Simulation summary

Q: What does LDA give for V<sub>2</sub>AlO<sub>4</sub> (Fd-3m) (Fd-3m symmetry before optimization)?
A: The density of states within about 0.4 eV of the Fermi level is 0.684 states/eV per atom and the largest spin moment on one atom is 0.000 μB.